{"compound": "AlP", "space_group": "P42/mnm", "system": "-1.5% biaxial strain in the (100) plane", "method": "GFN1-xTB (tight binding)", "volume per atom [A^3/atom]": 22.2}